When zinc on the aluminum site (Zn(Al)) (15-fold site) in Al2C2CrNb3 in P3m1 (1/8 substitution) is calculated with HISS, the density of electronic states g(E) within roughly 0.4 eV on either side of the Fermi level is 0.275 states/eV per atom. We ran r2SCAN on As2Pd4Sc in P42/mnm and found that its density of electronic states g(E) within roughly 0.4 eV on either side of the Fermi level is 0.533 states/eV per atom. When a neutral missing phosphorus atom (v(P)) (site 4 of 8) in ordered In0.125Ga0.75Al0.125P in P1 (pure-element reservoirs, 32-atom supercell) is calculated with PBEsol, the E_f is 2.23 eV. When a neutral missing hydrogen atom (v(H)) (site 2 of 2) in GeH3K in Pmn21 (supercell size: 40 atoms) is calculated with r2SCAN, the total magnetic moment per cell is 1 Bohr magnetons and the largest local spin magnetic moment μ_spin is 0.325 Bohr magnetons. We ran r2SCAN on the GaGeMg4Pt2 (11-20) surface in P-6m2 (6.5 Å thick film) and found that its density of electronic states g(E) within roughly 0.2 eV on either side of the Fermi level is 0.394 states/eV per atom. When the Cl6ErNa3 (010) surface in P21/c (3.6 Å thick film) is calculated with HISS, the conduction band minimum below the vacuum level is 3.84 eV. When a neutral Si-on-Ge antisite (site 3 of 3) in Ge3Si11 in Cm (28-atom cell, Si-rich) is calculated with HSE06 (remark: doubtful: it includes the strain energy of another functional's geometry), the E_f is 0.00 eV. We ran r2SCAN on 21R-CSi in R3m and found that its lattice parameter a is 3.079 Å and its cell length c is 52.87 Å. Measurements on it find a = 3.08, c = 52.89 Å (21R).